With HSE06, we obtain for substitutional ruthenium on the aluminum site (RuAl) in sapphire (aluminum oxide) (remark: a further charge may be stable) a highest stable defect charge state of 2 e and a lowest stable charge state of -5 e.
With HSE06, we obtain for interstitial Fe in GeSi3 (P-4m2) (an ordered alloy) (remark: a lower state may be missing; this method missed its lab check) a highest stable defect charge state of 1 e and a lowest stable charge state of 0.00 e.
Calculations on Fe on Ga's site in zinc-blende GaP (F-43m) with r2SCAN with HSE06 band edges (remark: this method missed its lab check) yield a highest stable defect charge state of 0.00 e and a lowest stable charge state of -2 e.
Calculations on interstitial O in ZnTe (F-43m) with r2SCAN+rVV10 with HSE06 band edges (remark: a further charge may be stable; a lower state may be missing) yield a highest stable defect charge state of 0.00 e and a lowest stable charge state of -2 e.
Calculations on a titanium interstitial (Ti(i)) in monoclinic zirconium dioxide (No. 14) with HSE06 (remark: a lower state may be missing; this method missed its lab check) yield a highest stable defect charge state of 4 e.
Calculations on substitutional silicon on the aluminum site (SiAl) in alpha-aluminium fluoride (No. 167) with DD-RSH-CAM (remark: this method missed its lab check) yield a highest stable defect charge state of 1 e and a lowest stable charge state of -1 e.
Calculations on substitutional tin on the aluminum site (SnAl) in Al7BN8 (No. 8) (ordered alloy, Wyckoff position 4b, coordinated by 4 N at an average distance of 1.90 Å) with r2SCAN with HSE06 band edges (remark: this method missed its lab check) yield a highest stable defect charge state of 1 e and a lowest stable charge state of -1 e.
Calculations on interstitial Si in alpha-Ga2O3 (R-3c) with r2SCAN with HSE06 band edges (remark: a further charge may be stable; a lower state may be missing) yield a highest stable defect charge state of 4 e and a lowest stable charge state of 0.00 e.
With HSE06, we obtain for N-for-S substitution in a freestanding 2H-phase MoS2 monolayer a most positive thermodynamically stable charge of 0.00 e and a most negative stable charge state of -1 e.
Calculations on substitutional oxygen on the selenium site (OSe) in cristobalite-like germanium diselenide (No. 122) with r2SCAN+rVV10 with HSE06 band edges (remark: a further charge may be stable) yield a highest stable defect charge state of 0.00 e.
Calculations on substitutional carbon on the yttrium site (CY) in trigonal yttrium oxyfluoride with HSE06 (remark: a further charge may be stable; this method missed its lab check) yield a highest stable defect charge state of 1 e and a lowest stable charge state of -3 e.
Calculations on Br on N's site in beta-Si3N4 (P63/m) (on the 2c site with 3 Si neighbours at a mean 1.73 Å) with DD-RSH-CAM (remark: a further charge may be stable) yield a highest stable defect charge state of 2 e and a lowest stable charge state of 0.00 e.
Calculations on a phosphorus interstitial (P(i)) in B-tantala with r2SCAN with HSE06 band edges (remark: a lower state may be missing; a further charge may be stable) yield a highest stable defect charge state of 5 e.
Calculations on substitutional sulfur on the oxygen site (SO) in YAG (yttrium aluminum garnet) with r2SCAN with HSE06 band edges (remark: a further charge may be stable) yield a highest stable defect charge state of 6 e and a lowest stable charge state of 0.00 e.
Calculations on a ruthenium interstitial (Ru(i)) in orthorhombic germanium monoselenide with DD-RSH-CAM (remark: a lower state may be missing; a further charge may be stable; this method missed its lab check) yield a highest stable defect charge state of 2 e and a lowest stable charge state of -2 e.
With HSE06, we obtain for interstitial Si in rutile MgF2 (P42/mnm) (remark: a lower state may be missing; this method missed its lab check) a highest stable defect charge state of 4 e.
With HSE06, we obtain for Au on Cd's site in zinc-blende CdTe (F-43m) (remark: a further charge may be stable) a highest stable defect charge state of 0.00 e and a lowest stable charge state of -1 e.
With DD-RSH-CAM, we obtain for substitutional lanthanum on the zinc site (LaZn) in zinc(II) selenide (remark: this method missed its lab check) a highest stable defect charge state of 1 e and a lowest stable charge state of 0.00 e.
Calculations on substitutional carbon on the selenium site (CSe) in Ge4Se3S (No. 2) (chemically ordered alloy, 2i site, 3 Ge neighbors, mean bond length 2.57 Å) with HSE06 (remark: a further charge may be stable) yield a highest stable defect charge state of 0.00 e and a lowest stable charge state of -2 e.
With r2SCAN with HSE06 band edges, we obtain for substitutional mercury on the gallium site (HgGa) in gallium(III) nitride (remark: this method missed its lab check) a highest stable defect charge state of 0.00 e and a lowest stable charge state of -1 e.
Calculations on substitutional phosphorus on the copper site (PCu) in cuprite (copper(I) oxide) with HSE06 yield a highest stable defect charge state of 1 e and a lowest stable charge state of -2 e.
With r2SCAN with HSE06 band edges, we obtain for an arsenic interstitial (As(i)) in zinc-blende boron phosphide (remark: a lower state may be missing) a highest stable defect charge state of 1 e and a lowest stable charge state of -1 e.
Calculations on substitutional tungsten on the carbon site (WC) in 4H-silicon carbide (Wyckoff 2b site, 4-fold coordinated by Si, mean neighbour distance 1.88 Å) with DD-RSH-CAM yield a highest stable defect charge state of 3 e and a lowest stable charge state of -1 e.
Calculations on a ruthenium interstitial (Ru(i)) in rhombohedral antimony(III) telluride with r2SCAN+rVV10 with HSE06 band edges (remark: a lower state may be missing; a further charge may be stable; a charge may not be stable; this method missed its lab check) yield a highest stable defect charge state of 1 e and a lowest stable charge state of -2 e.